DFT results

| compound | space group | method | result |
|---|---|---|---|
| LaMgAuZn | F-43m | DFT-r2SCAN | number of electrons in occupied 5d states per La atom 3.2; DOS-weighted average of E − EF over occupied La 5d states -2.01 eV; number of electrons in occupied 4f states per La atom 0.2; DOS-weighted average of E − EF over occupied La 4f states -1.97 eV; number of electrons in occupied 5d states per Au atom 9.6; DOS-weighted average of E − EF over occupied Au 5d states -4.62 eV |
| tetragonal Ag3F2 | No. 139 | DFT-r2SCAN | number of electrons in occupied 4d states per Ag atom 9.9; DOS-weighted average of E − EF over occupied Ag 4d states -3.51 eV; number of electrons in occupied 2p states per F atom 5.7; DOS-weighted average of E − EF over occupied F 2p states -4.81 eV |
| monoclinic Ti2Pd8Zn | No. 12 | DFT-r2SCAN | number of electrons in occupied 3d states per Ti atom 2.6; DOS-weighted average of E − EF over occupied Ti 3d states -2.68 eV; number of electrons in occupied 4d states per Pd atom 9.3; DOS-weighted average of E − EF over occupied Pd 4d states -3.19 eV; number of electrons in occupied 3d states per Zn atom 10; DOS-weighted average of E − EF over occupied Zn 3d states -7.16 eV |
| triclinic C16H18ClN3O2 | No. 2 | r²SCAN+rVV10 | number of electrons in occupied 2p states per N atom 3.2; VBM-referenced center of mass of the occupied N 2p partial DOS -5.60 eV; number of electrons in occupied 3p states per Cl atom 5.7; VBM-referenced center of mass of the occupied Cl 3p partial DOS -1.73 eV |
| monoclinic Tl2Cr2GeS6 | No. 12 | DFT-r2SCAN | number of electrons in occupied 6s states per Tl atom 1.8; VBM-referenced center of mass of the occupied Tl 6s partial DOS -4.88 eV; number of electrons in occupied 6p states per Tl atom 0.9; number of electrons in occupied 3d states per Cr atom 4.7; VBM-referenced center of mass of the occupied Cr 3d partial DOS -2.18 eV; number of electrons in occupied 4s states per Ge atom 1.3 |
| tetragonal ScCo2P2 | No. 139 | DFT-r2SCAN | number of electrons in occupied 3d states per Sc atom 2.0; DOS-weighted average of E − EF over occupied Sc 3d states -2.85 eV; number of electrons in occupied 3d states per Co atom 8.0; DOS-weighted average of E − EF over occupied Co 3d states -2.41 eV; number of electrons in occupied 3p states per P atom 3.7; DOS-weighted average of E − EF over occupied P 3p states -5.60 eV |
| cubic beryllium monoxide | No. 223 | DFT-r2SCAN | number of electrons in occupied 2p states per O atom 5.0; VBM-referenced center of mass of the occupied O 2p partial DOS -2.84 eV |
| orthorhombic Ni2PdP | No. 63 | DFT-r2SCAN | number of electrons in occupied 3d states per Ni atom 8.9; DOS-weighted average of E − EF over occupied Ni 3d states -2.13 eV; number of electrons in occupied 4d states per Pd atom 9.2; DOS-weighted average of E − EF over occupied Pd 4d states -3.42 eV; number of electrons in occupied 3p states per P atom 3.7; DOS-weighted average of E − EF over occupied P 3p states -5.95 eV |
| Cu2GeSiAs4 | I-4 | DFT-r2SCAN | number of electrons in occupied 4s states per As atom 1.7; DOS-weighted average of E − EF over occupied As 4s states -11.04 eV; number of electrons in occupied 4p states per As atom 3.7; DOS-weighted average of E − EF over occupied As 4p states -3.24 eV |
| triclinic Ba4VN4 | No. 2 | DFT-r2SCAN | number of electrons in occupied 5p states per Ba atom 5.9; VBM-referenced center of mass of the occupied Ba 5p partial DOS -13.79 eV; number of electrons in occupied 3d states per V atom 3.2; VBM-referenced center of mass of the occupied V 3d partial DOS -3.48 eV; number of electrons in occupied 2p states per N atom 4.4; VBM-referenced center of mass of the occupied N 2p partial DOS -2.79 eV |
| Y4Ni10Ga21 | C2/m | DFT-r2SCAN | number of electrons in occupied 4p states per Ga atom 2.2; DOS-weighted average of E − EF over occupied Ga 4p states -3.82 eV |
| tetragonal BaIr4In2Sn4 | No. 121 | DFT-r2SCAN | number of electrons in occupied 5p states per In atom 2.0; VBM-referenced center of mass of the occupied In 5p partial DOS -3.27 eV; number of electrons in occupied 5s states per Sn atom 1.4; VBM-referenced center of mass of the occupied Sn 5s partial DOS -7.44 eV; number of electrons in occupied 5p states per Sn atom 2.6; VBM-referenced center of mass of the occupied Sn 5p partial DOS -3.09 eV |
| KSrZnF6 | Imma | DFT-r2SCAN | number of electrons in occupied 3p states per K atom 6.0; VBM-referenced center of mass of the occupied K 3p partial DOS -9.60 eV; number of electrons in occupied 3d states per Zn atom 9.7; VBM-referenced center of mass of the occupied Zn 3d partial DOS -4.59 eV; number of electrons in occupied 2p states per F atom 5.7; VBM-referenced center of mass of the occupied F 2p partial DOS -1.53 eV |
| hexagonal Zr5NiPb3 | No. 193 | DFT-r2SCAN | number of electrons in occupied 6p states per Pb atom 3.0; DOS-weighted average of E − EF over occupied Pb 6p states -2.53 eV |
| cubic CaMo2O4 | No. 227 | r²SCAN+U | number of electrons in occupied 4d states per Mo atom 4.1; VBM-referenced center of mass of the occupied Mo 4d partial DOS -2.73 eV; number of electrons in occupied 2p states per O atom 5.1; VBM-referenced center of mass of the occupied O 2p partial DOS -3.84 eV |
| rhombohedral RbErS2 | No. 166 | r²SCAN+rVV10 | number of electrons in occupied 4p states per Rb atom 6.0; VBM-referenced center of mass of the occupied Rb 4p partial DOS -10.21 eV; number of electrons in occupied 5d states per Er atom 1.8; number of electrons in occupied 3p states per S atom 4.9; VBM-referenced center of mass of the occupied S 3p partial DOS -1.50 eV |
| Ti2NiPd9 | P4/mmm | DFT-r2SCAN | number of electrons in occupied 3d states per Ti atom 2.6; DOS-weighted average of E − EF over occupied Ti 3d states -2.57 eV; number of electrons in occupied 3d states per Ni atom 8.6; DOS-weighted average of E − EF over occupied Ni 3d states -2.48 eV; number of electrons in occupied 4d states per Pd atom 9.3; DOS-weighted average of E − EF over occupied Pd 4d states -3.01 eV |
| Ge2IBr3 | C2/m | r²SCAN+rVV10 | number of electrons in occupied 4s states per Ge atom 2.0; VBM-referenced center of mass of the occupied Ge 4s partial DOS -6.29 eV; number of electrons in occupied 4p states per Ge atom 1.7; number of electrons in occupied 5p states per I atom 5.1; VBM-referenced center of mass of the occupied I 5p partial DOS -1.98 eV; number of electrons in occupied 4p states per Br atom 5.3 |
| monoclinic Ca2Rh2Ga3Sn | No. 8 | DFT-r2SCAN | number of electrons in occupied 5s states per Sn atom 1.4; DOS-weighted average of E − EF over occupied Sn 5s states -7.65 eV; number of electrons in occupied 5p states per Sn atom 2.9; DOS-weighted average of E − EF over occupied Sn 5p states -2.98 eV |
| hexagonal BaNi2Ga | No. 194 | DFT-r2SCAN | number of electrons in occupied 4p states per Ga atom 2.9; DOS-weighted average of E − EF over occupied Ga 4p states -2.74 eV |
| tetragonal Hf4ZnGa10Al | No. 99 | DFT-r2SCAN | number of electrons in occupied 5d states per Hf atom 3.4; DOS-weighted average of E − EF over occupied Hf 5d states -2.73 eV; number of electrons in occupied 3d states per Zn atom 9.9; DOS-weighted average of E − EF over occupied Zn 3d states -7.66 eV; number of electrons in occupied 4s states per Ga atom 1.0; DOS-weighted average of E − EF over occupied Ga 4s states -6.80 eV |
| cubic Ba2MgNpO6 | No. 225 | r²SCAN+U | number of electrons in occupied 5p states per Ba atom 5.9; VBM-referenced center of mass of the occupied Ba 5p partial DOS -10.63 eV; number of electrons in occupied 6d states per Np atom 1.8; VBM-referenced center of mass of the occupied Np 6d partial DOS -2.87 eV; number of electrons in occupied 5f states per Np atom 3.6; VBM-referenced center of mass of the occupied Np 5f partial DOS -1.27 eV |
| C12H6O2S2 | P21/c | r²SCAN+rVV10 | number of electrons in occupied 2p states per C atom 2.6; VBM-referenced center of mass of the occupied C 2p partial DOS -5.82 eV; number of electrons in occupied 1s states per H atom 0.7; VBM-referenced center of mass of the occupied H 1s partial DOS -7.66 eV; number of electrons in occupied 2p states per O atom 3.9; VBM-referenced center of mass of the occupied O 2p partial DOS -6.62 eV |
| tetragonal La4FeRu3As4O4 | No. 111 | DFT-r2SCAN | number of electrons in occupied 2p states per O atom 4.7; DOS-weighted average of E − EF over occupied O 2p states -4.17 eV |